| compound | case | functional | remark | XPS chemical shift of Hf 4f7/2 from the substrate component [eV] |
|---|---|---|---|---|
| hydroxylated monoclinic HfO₂(-111) surface (2.3 terminal OH/nm², 2.3 bridging OH/nm²) | surface Hf atom (bonded to 7 O; 1.5 Å below the adsorbate-free surface's top heavy atom) beside reacted Ta(NtBu)(NEt2)3 (turned into C16H40N4Ta (with H from the slab, on O)), areal coverage of 0.57 per square nanometer | PBEsol ΔSCF on r²SCAN+rVV10 geometries | its lab check passed, but had no case like this; other products may be lower; less sure for a transition metal in a compound | -0.21 |